Relaxed structures from a DFT study of O on P's site at the Ga core of the 30° Shockley partial in GaP (F-43m)

They can include metastable forms and reference structures, such as a clean host or a free molecule. Learned potentials proposed many of the starting structures, and made any amorphous part.

The defect in the perfect supercell (Ga288OP287, net moment 1 μB), relaxed in r2SCAN:
576
Lattice="20.0321 -18.8864 0 20.0321 18.8864 0 0 0 15.4207" pbc="T T T"
P 20.026 -16.531 0.003
Ga 22.253 -15.741 0.002
P 15.579 -13.388 0.001
P 22.258 -13.38 0.002
Ga 17.804 -12.597 0.002
Ga 24.484 -12.589 0.002
P 11.129 -10.235 0.003
P 17.806 -10.235 0.002
P 24.489 -10.228 0.001
Ga 13.355 -9.447 0.003
Ga 20.032 -9.446 0.002
Ga 26.716 -9.438 0.001
P 13.355 -7.085 0.003
P 20.034 -7.084 0.001
P 26.718 -7.079 -0.002
Ga 8.903 -6.297 0.004
Ga 15.581 -6.297 0.002
Ga 22.261 -6.296 0
P 35.6 -3.955 0.031
P 8.901 -3.935 0.004
P 15.58 -3.935 0.002
Ga 4.446 -3.148 0.004
Ga 11.127 -3.147 0.003
Ga 17.806 -3.148 0.001
P 4.448 -0.787 0.004
P 11.127 -0.786 0.003
P 17.805 -0.786 0.001
P 37.825 -0.797 0.005
Ga 6.674 0.002 0.003
Ga 13.352 0.002 0.002
Ga 20.032 -0.001 -0.001
Ga 33.384 -0.01 -0.001
Ga 40.053 -0.005 0.003
P 33.385 2.348 -0.001
P 6.676 2.364 0.003
P 13.352 2.364 0.003
P 20.031 2.36 0.002
Ga 22.257 3.146 -0.001
Ga 35.609 3.136 0.002
Ga 8.902 3.154 0.002
Ga 15.578 3.153 0.003
P 8.904 5.516 0.003
P 15.578 5.515 0.004
P 22.257 5.507 0.003
P 28.937 5.499 -0.001
Ga 11.128 6.307 0.002
Ga 17.806 6.295 0.006
Ga 24.484 6.293 0.001
Ga 31.161 6.289 0.001
P 11.132 8.672 0.004
P 17.807 8.656 0.01
P 24.484 8.654 0.004
Ga 20.032 9.442 0.008
Ga 26.71 9.44 0.003
Ga 13.354 9.457 0.007
P 13.368 11.821 0.03
P 20.032 11.802 0.011
P 26.709 11.802 0.005
Ga 15.597 12.578 0.037
Ga 22.257 12.59 0.007
P 22.25 14.951 0.006
Ga 17.793 15.733 0.008
Ga 18.917 -15.742 1.932
P 18.919 -13.381 1.93
P 25.596 -13.377 1.93
Ga 14.467 -12.599 1.929
Ga 21.145 -12.592 1.93
P 14.468 -10.236 1.929
P 21.148 -10.23 1.929
P 27.825 -10.228 1.931
Ga 10.016 -9.447 1.93
Ga 16.694 -9.447 1.929
Ga 23.375 -9.442 1.928
P 10.015 -7.085 1.931
P 16.694 -7.085 1.929
P 23.378 -7.08 1.926
P 30.056 -7.08 1.93
Ga 12.241 -6.297 1.931
Ga 18.92 -6.296 1.928
Ga 25.606 -6.293 1.924
P 32.3 -3.955 1.925
P 5.56 -3.935 1.932
P 12.239 -3.935 1.931
P 18.921 -3.935 1.928
P 25.639 -3.934 1.902
Ga 27.885 -3.154 1.88
Ga 7.787 -3.148 1.931
Ga 14.466 -3.147 1.929
Ga 21.149 -3.149 1.924
P 1.106 -0.79 1.931
P 7.787 -0.786 1.931
P 14.465 -0.786 1.93
P 21.146 -0.788 1.926
P 27.835 -0.798 1.906
P 34.499 -0.797 1.931
Ga 30.074 -0.059 1.88
Ga 3.333 -0.002 1.931
Ga 10.013 0.002 1.93
Ga 16.691 0.002 1.929
Ga 23.372 -0.002 1.921
Ga 36.721 -0.006 1.935
P 30.06 2.318 1.903
P 3.335 2.36 1.93
P 10.014 2.364 1.93
P 16.69 2.364 1.931
P 23.37 2.359 1.926
P 36.724 2.355 1.931
Ga 5.561 3.148 1.931
Ga 18.918 3.148 1.93
Ga 25.597 3.144 1.922
Ga 32.274 3.136 1.925
Ga 12.239 3.153 1.93
P 12.24 5.515 1.93
P 18.918 5.508 1.933
P 25.597 5.505 1.927
P 32.274 5.498 1.927
Ga 7.79 6.298 1.931
Ga 14.466 6.302 1.933
Ga 21.144 6.294 1.931
Ga 27.824 6.289 1.925
P 14.467 8.664 1.937
P 21.145 8.655 1.935
P 27.823 8.651 1.93
Ga 10.018 9.448 1.935
Ga 16.697 9.436 1.942
Ga 23.37 9.442 1.932
P 23.37 11.803 1.935
Ga 18.926 12.588 1.943
Ga 25.596 12.59 1.932
P 18.911 14.948 1.937
Ga 21.138 15.736 1.934
Ga 32.29 -6.308 1.962
Ga 34.515 -3.161 1.962
P 16.706 11.794 1.956
P 22.273 -3.934 3.845
P 28.944 -3.938 3.838
Ga 24.507 -3.151 3.833
Ga 31.166 -3.153 3.836
P 24.491 -0.79 3.844
P 31.166 -0.796 3.838
Ga 26.719 -0.008 3.838
P 26.714 2.353 3.845
Ga 28.944 3.124 3.834
P 28.939 5.491 3.846
P 20.03 -16.528 3.859
Ga 22.256 -15.74 3.859
P 15.581 -13.381 3.857
P 22.257 -13.379 3.858
Ga 17.806 -12.593 3.858
Ga 24.483 -12.591 3.858
P 11.129 -10.236 3.857
P 17.808 -10.232 3.857
P 24.485 -10.23 3.857
Ga 13.355 -9.447 3.857
Ga 20.034 -9.444 3.856
Ga 26.71 -9.443 3.858
P 13.355 -7.085 3.858
P 20.036 -7.082 3.855
P 26.713 -7.082 3.855
Ga 8.902 -6.297 3.859
Ga 15.581 -6.297 3.857
Ga 22.263 -6.295 3.853
Ga 28.94 -6.298 3.855
P 8.899 -3.935 3.86
P 15.58 -3.935 3.857
P 35.623 -3.941 3.886
Ga 4.447 -3.149 3.861
Ga 11.126 -3.148 3.859
Ga 17.806 -3.147 3.855
P 4.447 -0.788 3.859
P 11.126 -0.786 3.858
P 17.804 -0.785 3.857
P 37.837 -0.79 3.863
Ga 6.673 0 3.859
Ga 13.352 0.002 3.858
Ga 20.031 0 3.853
Ga 33.39 -0.006 3.855
P 6.674 2.361 3.858
P 13.351 2.364 3.858
P 20.03 2.361 3.857
P 33.387 2.355 3.855
Ga 8.9 3.148 3.859
Ga 22.257 3.147 3.854
Ga 35.612 3.144 3.858
Ga 15.577 3.151 3.859
P 8.902 5.509 3.859
P 15.577 5.513 3.862
P 22.256 5.508 3.858
Ga 11.127 6.297 3.861
Ga 17.806 6.293 3.864
Ga 24.483 6.294 3.855
Ga 31.162 6.289 3.854
P 11.129 8.657 3.862
P 17.807 8.652 3.87
P 24.483 8.655 3.86
Ga 13.357 9.438 3.871
Ga 20.032 9.441 3.865
Ga 26.709 9.441 3.857
P 13.362 11.795 3.885
P 20.035 11.802 3.87
P 26.708 11.803 3.86
Ga 15.586 12.585 3.877
Ga 22.259 12.59 3.865
P 22.252 14.951 3.864
Ga 17.811 15.736 3.872
Ga 20.03 18.885 3.861
Ga 18.917 -15.741 5.787
P 18.919 -13.38 5.786
P 25.595 -13.378 5.786
Ga 14.468 -12.594 5.785
Ga 21.144 -12.592 5.786
P 14.469 -10.232 5.785
P 21.146 -10.231 5.785
P 27.822 -10.23 5.786
Ga 10.017 -9.447 5.784
Ga 16.695 -9.445 5.785
Ga 23.372 -9.444 5.785
P 10.016 -7.085 5.786
P 16.695 -7.083 5.785
P 23.373 -7.083 5.782
P 30.049 -7.082 5.787
Ga 12.242 -6.297 5.786
Ga 18.922 -6.296 5.783
Ga 25.599 -6.296 5.781
Ga 32.274 -6.295 5.802
P 5.556 -3.936 5.792
P 12.24 -3.935 5.786
P 18.923 -3.934 5.779
P 25.599 -3.936 5.772
P 32.275 -3.937 5.767
Ga 34.498 -3.15 5.802
Ga 7.784 -3.149 5.789
Ga 14.467 -3.147 5.785
Ga 21.151 -3.149 5.773
Ga 27.823 -3.149 5.763
P 1.109 -0.789 5.79
P 7.785 -0.787 5.787
P 14.465 -0.785 5.786
P 21.147 -0.788 5.778
P 27.823 -0.789 5.77
P 34.499 -0.79 5.787
Ga 3.335 -0.001 5.788
Ga 10.012 0 5.787
Ga 16.691 0.004 5.786
Ga 23.374 -0.003 5.773
Ga 30.048 -0.003 5.764
Ga 36.724 -0.003 5.789
P 3.336 2.36 5.787
P 10.013 2.361 5.787
P 16.689 2.367 5.789
P 23.372 2.358 5.778
P 30.049 2.357 5.772
P 36.724 2.358 5.787
Ga 5.562 3.147 5.787
Ga 12.239 3.15 5.787
Ga 18.918 3.147 5.786
Ga 25.599 3.143 5.774
Ga 32.275 3.144 5.782
P 12.239 5.511 5.789
P 18.917 5.508 5.791
P 25.598 5.505 5.78
P 32.275 5.505 5.783
Ga 7.789 6.296 5.787
Ga 14.466 6.297 5.794
Ga 21.144 6.294 5.788
Ga 27.825 6.288 5.774
P 14.467 8.656 5.801
P 21.143 8.655 5.793
P 27.824 8.65 5.781
Ga 10.016 9.444 5.788
Ga 16.693 9.441 5.797
Ga 23.37 9.442 5.789
P 16.696 11.801 5.804
P 23.37 11.803 5.793
Ga 18.92 12.589 5.798
Ga 25.595 12.589 5.789
P 18.918 14.949 5.802
Ga 21.142 15.737 5.795
P 20.029 -16.528 7.715
Ga 22.255 -15.74 7.715
P 15.58 -13.381 7.713
P 22.257 -13.379 7.714
Ga 17.806 -12.593 7.714
Ga 24.482 -12.591 7.714
P 11.13 -10.234 7.713
P 17.807 -10.232 7.713
P 24.484 -10.23 7.713
Ga 13.356 -9.446 7.713
Ga 20.033 -9.444 7.713
Ga 26.709 -9.442 7.713
P 13.356 -7.084 7.713
P 20.034 -7.083 7.712
P 26.71 -7.082 7.711
Ga 8.903 -6.297 7.714
Ga 15.582 -6.296 7.712
Ga 22.261 -6.297 7.711
Ga 28.935 -6.293 7.711
P 8.901 -3.936 7.715
P 15.582 -3.935 7.712
P 22.255 -3.936 7.704
P 28.931 -3.933 7.693
P 35.605 -3.936 7.734
Ga 4.441 -3.15 7.722
Ga 11.127 -3.147 7.714
Ga 17.809 -3.148 7.709
Ga 24.479 -3.149 7.698
Ga 31.152 -3.144 7.689
P 4.445 -0.789 7.717
P 11.126 -0.785 7.714
P 17.806 -0.786 7.711
P 24.482 -0.788 7.702
P 31.157 -0.786 7.694
P 37.833 -0.79 7.718
Ga 6.672 -0.001 7.716
Ga 13.352 0.003 7.714
Ga 20.034 -0.002 7.708
Ga 26.707 0 7.697
Ga 33.383 -0.003 7.712
P 6.674 2.361 7.715
P 13.352 2.365 7.716
P 20.033 2.359 7.712
P 26.709 2.36 7.702
P 33.386 2.357 7.711
Ga 8.9 3.149 7.715
Ga 22.26 3.145 7.708
Ga 28.934 3.15 7.699
Ga 35.611 3.145 7.714
Ga 15.576 3.157 7.72
P 8.901 5.51 7.715
P 15.574 5.521 7.728
P 22.259 5.506 7.713
P 28.935 5.509 7.705
Ga 11.126 6.3 7.716
Ga 17.804 6.297 7.72
Ga 24.486 6.292 7.71
Ga 31.163 6.291 7.712
P 11.128 8.66 7.717
P 17.803 8.657 7.726
P 24.485 8.653 7.714
Ga 20.03 9.443 7.722
Ga 26.711 9.438 7.712
Ga 13.352 9.451 7.726
P 13.351 11.81 7.734
P 20.029 11.804 7.726
P 26.71 11.8 7.715
Ga 15.577 12.591 7.727
Ga 22.255 12.59 7.721
P 22.243 14.951 7.729
Ga 17.797 15.736 7.727
Ga 20.026 18.884 7.717
Ga 18.915 -15.743 9.642
P 18.918 -13.382 9.642
P 25.595 -13.377 9.642
Ga 14.467 -12.596 9.642
Ga 21.144 -12.593 9.642
P 14.468 -10.234 9.641
P 21.146 -10.232 9.641
P 27.823 -10.226 9.641
Ga 10.017 -9.446 9.641
Ga 16.694 -9.446 9.641
Ga 23.373 -9.443 9.641
Ga 30.046 -9.433 9.642
P 10.017 -7.085 9.642
P 16.694 -7.084 9.64
P 23.374 -7.083 9.639
P 30.048 -7.074 9.642
Ga 12.242 -6.297 9.641
Ga 18.92 -6.297 9.64
Ga 25.601 -6.294 9.639
P 5.561 -3.937 9.645
P 12.242 -3.935 9.641
P 18.921 -3.935 9.638
P 25.588 -3.934 9.625
P 32.253 -3.922 9.621
Ga 7.787 -3.148 9.643
Ga 14.468 -3.147 9.64
Ga 21.148 -3.149 9.636
Ga 27.812 -3.143 9.614
P 1.101 -0.791 9.648
P 7.788 -0.786 9.643
P 14.466 -0.786 9.64
P 21.146 -0.789 9.636
P 27.816 -0.785 9.624
P 34.491 -0.792 9.642
Ga 3.33 -0.003 9.645
Ga 10.014 0.003 9.642
Ga 16.693 0.001 9.639
Ga 23.372 -0.002 9.633
Ga 30.039 0.004 9.615
Ga 36.714 -0.005 9.643
P 3.333 2.358 9.643
P 10.014 2.366 9.643
P 16.692 2.363 9.642
P 23.372 2.358 9.636
P 30.044 2.366 9.626
P 36.721 2.356 9.642
Ga 5.56 3.148 9.642
Ga 18.919 3.147 9.64
Ga 25.598 3.145 9.634
Ga 32.272 3.14 9.64
Ga 12.24 3.156 9.644
P 12.239 5.52 9.647
P 18.919 5.508 9.644
P 25.597 5.505 9.638
P 32.275 5.502 9.64
Ga 7.789 6.3 9.642
Ga 21.146 6.293 9.641
Ga 27.824 6.291 9.637
P 21.145 8.654 9.646
P 27.824 8.652 9.64
Ga 23.372 9.441 9.643
P 23.37 11.802 9.646
Ga 25.596 12.588 9.643
Ga 32.269 -6.273 9.655
Ga 34.475 -3.153 9.655
Ga 14.459 6.322 9.657
P 14.453 8.693 9.673
Ga 16.688 9.447 9.653
P 16.688 11.806 9.656
Ga 18.912 12.592 9.654
P 18.879 14.951 9.673
Ga 21.117 15.735 9.658
P 28.928 -3.922 11.536
P 31.145 -0.789 11.537
P 20.023 -16.534 11.571
Ga 22.251 -15.742 11.571
P 15.578 -13.388 11.569
P 22.256 -13.381 11.569
Ga 17.803 -12.598 11.569
Ga 24.483 -12.589 11.57
P 11.13 -10.234 11.568
P 17.806 -10.236 11.569
P 24.489 -10.228 11.569
Ga 13.355 -9.446 11.569
Ga 20.032 -9.446 11.568
Ga 26.715 -9.435 11.57
P 13.355 -7.085 11.569
P 20.033 -7.085 11.567
P 26.72 -7.076 11.568
Ga 8.903 -6.297 11.569
Ga 15.581 -6.297 11.568
Ga 22.26 -6.297 11.566
Ga 28.944 -6.273 11.568
P 8.902 -3.935 11.57
P 15.581 -3.935 11.568
P 22.262 -3.936 11.565
P 35.511 -3.942 11.631
Ga 4.446 -3.149 11.571
Ga 11.128 -3.147 11.569
Ga 17.807 -3.148 11.566
Ga 24.489 -3.15 11.561
Ga 31.155 -3.147 11.558
P 4.448 -0.787 11.571
P 11.127 -0.786 11.569
P 17.805 -0.787 11.567
P 24.485 -0.789 11.561
P 37.816 -0.798 11.574
Ga 6.674 0.002 11.57
Ga 13.353 0.002 11.568
Ga 20.032 -0.001 11.565
Ga 26.711 -0.003 11.557
Ga 33.367 -0.019 11.568
Ga 40.048 -0.009 11.575
P 33.383 2.345 11.569
P 6.677 2.365 11.57
P 13.353 2.365 11.569
P 20.032 2.36 11.567
P 26.71 2.357 11.562
Ga 22.258 3.146 11.565
Ga 28.937 3.14 11.562
Ga 35.605 3.135 11.57
Ga 8.902 3.156 11.57
Ga 15.578 3.153 11.569
P 8.905 5.52 11.57
P 15.578 5.516 11.573
P 22.258 5.506 11.568
P 28.936 5.502 11.566
Ga 11.13 6.313 11.574
Ga 17.806 6.297 11.572
Ga 24.485 6.293 11.566
Ga 31.161 6.291 11.567
P 11.13 8.68 11.574
P 17.806 8.657 11.576
P 24.484 8.654 11.57
Ga 20.032 9.442 11.573
Ga 26.711 9.44 11.569
Ga 13.336 9.51 11.607
P 20.03 11.803 11.577
P 26.71 11.801 11.57
P 13.326 11.9 11.63
Ga 15.574 12.594 11.579
Ga 22.256 12.589 11.574
P 22.25 14.95 11.574
Ga 17.737 15.732 11.607
Ga 18.898 -15.763 13.497
P 18.91 -13.396 13.496
P 25.607 -13.364 13.496
Ga 14.467 -12.597 13.496
Ga 21.137 -12.601 13.496
P 14.468 -10.235 13.496
P 21.144 -10.237 13.495
P 27.852 -10.193 13.496
Ga 10.017 -9.447 13.496
Ga 16.693 -9.446 13.496
Ga 23.371 -9.446 13.495
Ga 30.085 -9.376 13.499
P 10.016 -7.085 13.497
P 16.694 -7.085 13.495
P 23.374 -7.084 13.494
P 30.112 -6.985 13.499
Ga 12.242 -6.297 13.496
Ga 18.92 -6.297 13.495
Ga 25.601 -6.295 13.492
P 5.561 -3.936 13.498
P 12.241 -3.935 13.496
P 18.921 -3.935 13.494
P 25.61 -3.935 13.488
Ga 27.84 -3.153 13.473
Ga 7.787 -3.148 13.497
Ga 14.467 -3.147 13.495
Ga 21.148 -3.149 13.492
P 34.429 -0.882 13.5
P 1.107 -0.789 13.499
P 7.788 -0.786 13.497
P 14.466 -0.786 13.496
P 21.145 -0.788 13.492
P 27.827 -0.793 13.483
Ga 36.674 -0.06 13.499
Ga 3.335 0.001 13.498
Ga 10.014 0.002 13.496
Ga 16.692 0.002 13.495
Ga 23.372 -0.002 13.489
Ga 30.057 -0.019 13.474
P 30.051 2.345 13.489
P 36.7 2.317 13.497
P 3.339 2.364 13.497
P 10.015 2.365 13.496
P 16.691 2.364 13.496
P 23.371 2.359 13.492
Ga 18.919 3.147 13.495
Ga 25.597 3.145 13.49
Ga 32.273 3.139 13.493
Ga 5.567 3.157 13.497
Ga 12.24 3.153 13.497
P 12.241 5.516 13.498
P 18.919 5.508 13.498
P 25.597 5.506 13.494
P 32.274 5.501 13.495
Ga 7.803 6.322 13.497
Ga 14.464 6.307 13.498
Ga 21.145 6.294 13.496
Ga 27.824 6.29 13.493
P 14.465 8.672 13.504
P 21.145 8.655 13.5
P 27.823 8.652 13.496
Ga 16.695 9.447 13.505
Ga 23.371 9.441 13.498
P 16.69 11.806 13.509
P 23.37 11.802 13.5
Ga 18.916 12.587 13.505
Ga 25.596 12.589 13.498
P 18.904 14.948 13.504
Ga 21.133 15.737 13.499
Ga 32.329 -6.072 13.594
Ga 34.306 -3.277 13.595
O 32.538 -4.122 13.949
Ga 31.34 -3.276 15.298
Ga 28.942 -6.292 15.419
P 22.265 -3.936 15.418
P 29.036 -3.941 15.358
Ga 24.494 -3.15 15.413
P 31.199 -0.882 15.359
P 24.486 -0.789 15.415
Ga 26.713 -0.005 15.408
P 26.711 2.356 15.415
Ga 28.939 3.136 15.414
